First-principles data

LAK on r²SCAN geometries run on amorphous InGaZnO4, Ga atom (bonded to 4 O; 3.34 Å from the defect) at interstitial H (charge -1; as H on metal; nearest metals Ga at 1.7 Å, Zn at 1.7 Å, Zn at 2.7 Å, Ga at 3.3 Å and Ga at 3.3 Å) (remark: such values missed their lab check; a learned potential made the glass; usually not the lowest form at this charge; includes a lasting rearrangement of the glass) finished: quadrupole coupling C_Q of ⁷¹Ga = -12.4 MHz
DFT-r2SCAN run on amorphous 1:4:1 indium-gallium-zinc oxide, Ga atom (bonded to 4 O; 2.36 Å from the defect) at interstitial H (charge -1; as a hydroxyl; nearest metals Zn at 2.4 Å, Ga at 2.4 Å, Ga at 2.4 Å, Ga at 2.5 Å and Ga at 2.7 Å) (remark: such values missed their lab check; a learned potential made the glass; metals trap two of the electrons, and in HSE06 such forms are almost never as stable as charge +1; includes a lasting rearrangement of the glass) finished: quadrupole coupling C_Q of ⁷¹Ga = -17.3 MHz, field-gradient asymmetry η = 0.89
DFT-r2SCAN run on amorphous Ga2O3, Ga atom (with a share of the trapped electrons; neighbours O at 1.89, 1.95 and 2.00 Å; nearest metal Ga at 2.48 Å; 1.83 Å from the defect) at an O vacancy holding one H (charge -1; as H on metal; the missing O was bonded to 3 Ga; nearest metals Ga at 1.5 Å, Ga at 1.8 Å, Ga at 2.2 Å, Ga at 3.3 Å and Ga at 3.4 Å) (remark: such values missed their lab check; a learned potential made the glass; metals trap two of the electrons; the sign means little, as η is near 1) finished: quadrupole coupling C_Q of ⁷¹Ga = 16.8 MHz, field-gradient asymmetry η = 0.98
LAK on r²SCAN geometries run on a-GaZnO (Ga:Zn = 1:2), Ga atom (bonded to 4 O at 1.80 to 1.92 Å), quenched sample no. 3, free of defects (remark: such values missed their lab check; a learned potential made the glass) finished: quadrupole coupling C_Q of ⁷¹Ga = 18.5 MHz
DFT-r2SCAN run on a-GaZnO (Ga:Zn = 1:1), Ga atom (bonded to 5 O; to 4 O without the defect; 3.89 Å from the defect) at an O vacancy holding two H (charge +2; as one H on metal and a hydroxyl; the missing O was bonded to 2 Ga and 1 Zn; nearest metals Ga at 1.9 Å, Ga at 1.9 Å, Ga at 3.5 Å, Zn at 3.8 Å and Ga at 3.8 Å) (remark: such values missed their lab check; a learned potential made the glass; includes a lasting rearrangement of the glass) finished: quadrupole coupling C_Q of ⁷¹Ga = 25.5 MHz, field-gradient asymmetry η = 0.59
DFT-r2SCAN run on a-GaZnO (Ga:Zn = 5:1), Ga atom (bonded to 5 O; 2.90 Å from the defect) at an O vacancy holding two H (charge +2; as one H on metal and a hydroxyl; the missing O was bonded to 3 Ga; nearest metals Ga at 1.6 Å, Ga at 2.6 Å, Ga at 3.0 Å, Ga at 3.3 Å and Ga at 3.3 Å) (remark: such values missed their lab check; a learned potential made the glass) finished: quadrupole coupling C_Q of ⁷¹Ga = -17.2 MHz, field-gradient asymmetry η = 0.84
DFT-r2SCAN run on amorphous 2:3:1 indium-gallium-zinc oxide, Ga atom (bonded to 5 O; 3.90 Å from the defect) at interstitial H (charge -1; as H on metal; nearest metals Ga at 1.9 Å, Ga at 2.0 Å, In at 2.0 Å, Zn at 2.6 Å and In at 3.3 Å) (remark: such values missed their lab check; a learned potential made the glass; usually not the lowest form at this charge) finished: quadrupole coupling C_Q of ⁷¹Ga = 19.9 MHz, field-gradient asymmetry η = 0.75
DFT-r2SCAN run on amorphous 3:2:1 indium-gallium-zinc oxide, Ga atom (bonded to 5 O; 4.00 Å from the defect) at an O vacancy holding one H (charge -1; as H on metal; the missing O was bonded to 1 In and 2 Ga; nearest metals Ga at 1.8 Å, In at 2.4 Å, Ga at 2.8 Å, In at 3.4 Å and Ga at 3.5 Å) (remark: such values missed their lab check; a learned potential made the glass; it may ionize in a larger cell; metals trap two of the electrons, and in HSE06 such forms are almost never as stable as charge +1) finished: quadrupole coupling C_Q of ⁷¹Ga = 13.0 MHz, field-gradient asymmetry η = 0.80
HSE06 on r²SCAN geometries run on a-InGaO (In:Ga = 1:5), Ga atom (bonded to 4 O; 3.34 Å from the defect) at interstitial H (charge -1; as a hydroxyl; nearest metals Ga at 2.3 Å, Ga at 2.5 Å, Ga at 2.6 Å, Ga at 2.7 Å and Ga at 2.7 Å) (remark: such values missed their lab check; a learned potential made the glass; metals trap two of the electrons, and in HSE06 such forms are almost never as stable as charge +1; includes a lasting rearrangement of the glass) finished: quadrupole coupling C_Q of ⁷¹Ga = 17.6 MHz
DFT-r2SCAN run on a-InGaO (In:Ga = 1:2), Ga atom (bonded to 5 O; 3.73 Å from the defect) at interstitial H (charge +1; as a hydroxyl; nearest metals Ga at 2.4 Å, In at 2.6 Å, In at 2.7 Å, In at 2.9 Å and Ga at 3.1 Å) (remark: such values missed their lab check; a learned potential made the glass; the sign means little, as η is near 1) finished: quadrupole coupling C_Q of ⁷¹Ga = -15.7 MHz, field-gradient asymmetry η = 0.92
DFT-r2SCAN run on a-InGaO (In:Ga = 3:1), Ga atom (neighbours O at 1.91, 1.94, 2.01 and 2.11 Å; H at 1.60 Å; nearest metal Ga at 3.11 Å; 1.6 Å from the defect) at interstitial H (charge -1; as H on metal; nearest metals Ga at 1.6 Å, Ga at 2.9 Å, In at 2.9 Å, In at 3.0 Å and Ga at 3.2 Å) (remark: such values missed their lab check; a learned potential made the glass; usually not the lowest form at this charge) finished: quadrupole coupling C_Q of ⁷¹Ga = 17.2 MHz, field-gradient asymmetry η = 0.26
HSE06 on r²SCAN geometries run on amorphous Ga-Zn oxide (Ga:Zn = 2:1), Ga atom (bonded to 5 O; 3.98 Å from the defect) at an O vacancy (charge +2; the missing O was bonded to 3 Ga; nearest metals Ga at 2.5 Å, Ga at 3.3 Å, Zn at 3.3 Å, Zn at 3.4 Å and Ga at 3.5 Å) (remark: such values missed their lab check; a learned potential made the glass; includes a lasting rearrangement of the glass) finished: quadrupole coupling C_Q of ⁷¹Ga = 21.5 MHz